Computed values

Compound  Space group  System  Theory  Remark  Smallest-magnitude principal component of the carbon-13 HFC tensor [MHz]  ¹³C hyperfine tensor eigenvalue with the second-largest absolute value [MHz]  Largest-magnitude principal value of the ¹³C hyperfine tensor [MHz]  Core spin-polarisation contribution to the ¹³C Fermi contact term [MHz]
4H-silicon carbide  -  Al substituting for Si, 4H polytype, charge 0, spin 1/2, on the hexagonal site of Si, about C1 symmetry, nucleus: C with 3 Si at 1.85 to 1.86 Å and 1 Al at 2.01 Å, with the most spin  DFT-HSE06  the cell is far too small for this state; sensitive to the k-mesh; rough, as it's sensitive to the k-mesh  -2.68  -2.71  33.3  -13.9
carbon (C)  Fd-3m  O at a substitutional site, charge +1, spin 1/2, about C3v symmetry, nucleus: C with 4 C at 1.48 to 1.54 Å, 1.48 Å from the atom with the most spin, mean of 3 alike  DFT-HSE06  -  -25.5  -28.2  -29.8  3.14